DFT (PBEsol) predicts that a (010) slab of orthorhombic Si3CSn2 [#44] (17.7 Å film) has a ⟨dNN⟩ of 2.223 Å, a distance between the top and bottom atomic planes of the slab of 16.18 Å and a smallest interatomic separation of 2.057 Å.

DFT (PBE) predicts that a (100) slab of monoclinic Co3PdGe4 [#12] (5.8 Å film) has a ⟨dNN⟩ of 2.377 Å, a distance between the top and bottom atomic planes of the slab of 4.511 Å and a smallest interatomic separation of 2.285 Å.

DFT (PBE) gives a (11-20) slab of rhombohedral EuMnO2 [#166] (3.4 Å film) (remark: not the ground state) a ⟨dNN⟩ of 2.053 Å, a distance between the top and bottom atomic planes of the slab of 2.010 Å and a smallest interatomic separation of 1.983 Å.

r2SCAN meta-GGA gives a (0001) slab of trigonal Te (tellurium) [#152] (6.0 Å film) a ⟨dNN⟩ of 3.104 Å, a distance between the top and bottom atomic planes of the slab of 3.259 Å and a smallest interatomic separation of 3.104 Å.

DFT (PBE) gives a (110) slab of beta-gallium(III) nitride (6.4 Å film) a ⟨dNN⟩ of 1.905 Å, a distance between the top and bottom atomic planes of the slab of 4.888 Å and a smallest interatomic separation of 1.864 Å.

DFT (PBE) predicts that a (0001) slab of beta-trisilicon tetranitride (5.9 Å film) has a ⟨dNN⟩ of 1.669 Å, a distance between the top and bottom atomic planes of the slab of 4.853 Å and a smallest interatomic separation of 1.616 Å.

DFT-LDA predicts that a (0001) slab of D019 Mg3Sn (7.7 Å film) has a ⟨dNN⟩ of 3.093 Å, a distance between the top and bottom atomic planes of the slab of 5.174 Å and a smallest interatomic separation of 3.088 Å.

DFT (PBE) predicts that the (100) surface of CeFeCoP2 [I-4m2] (7.5 Å film) (remark: doubtful) has a ⟨dNN⟩ of 2.327 Å, a distance between the top and bottom atomic planes of the slab of 5.985 Å and a smallest interatomic separation of 2.162 Å.